According to r²SCAN, neutral potassium on the sodium site (site 1 of 2) in Na₄KI₅ (space group Immm) (30-atom cell) has a calculated largest energy gap near the Fermi level of 4.383 eV and a calculated energy gap between occupied and unoccupied states of 4.383 eV.
At the HSE level, antimony incorporated on the tellurium sublattice (site 1 of 3) in HgCd₃SeTe₃ (space group P1) (1 in 12) shows a calculated largest energy gap near the Fermi level of 0.553 eV and a calculated energy gap between occupied and unoccupied states of 0.000 eV.